When the (010) facet of Fe$_5$AlSi$_4$ (Cmmm, orthorhombic) is calculated with RPBE, the RPBE-calculated ΔE$_{ads}$(H) − ΔE$_{ads}$(CH$_3$) is -1.17 eV.